Computed values

With HSE06 ΔSCF on r2SCAN geometries, we obtain for a Ga atom (with a share of the trapped electrons; neighbours O at 1.84, 1.94 and 1.95 Å; nearest metal Ga at 2.56 Å; 1.67 Å from the defect) at an O vacancy (charge 0; the missing O was bonded to 2 In and 2 Ga; nearest metals Ga at 1.5 Å, Ga at 1.7 Å, In at 2.5 Å, In at 2.7 Å and In at 3.6 Å) in amorphous In-Ga mixed oxide with a molar In-to-Ga ratio of 3:1 (remark: not checked against measurements; a learned potential made the glass) a ΔBE(Ga 2p) relative to the Ga mean in the defect-free film of -0.52 eV.
With HSE06 ΔSCF on r2SCAN geometries, we obtain for a Ga atom (neighbours O at 1.82, 1.85 and 1.86 Å; H at 1.67 Å; nearest metal Zn at 2.94 Å; 1.67 Å from the defect) at an O vacancy holding one H (charge -1; as H on metal; the missing O was bonded to 1 Ga and 3 Zn; nearest metals Ga at 1.8 Å, Zn at 1.9 Å, Zn at 2.5 Å, Zn at 2.9 Å and Zn at 3.3 Å) in amorphous In-Ga-Zn oxide (In:Ga:Zn = 2:1:3) (remark: not checked against measurements; a learned potential made the glass; it may ionize in a larger cell; metals trap two of the electrons, and in HSE06 such forms are almost never as stable as charge +1; without the cell's charged background, about 0.2 eV higher per unit of positive charge) a ΔBE(Ga 2p) relative to the Ga mean in the defect-free film of 0.14 eV.